{"compound": "Mg3NiO4", "space_group": "Pm-3m, No. 221", "method": "the spin-polarised Bethe-Salpeter equation (on G0W0's levels from HSE06)", "BSE energy of the first d-d exciton [eV]": 1.19}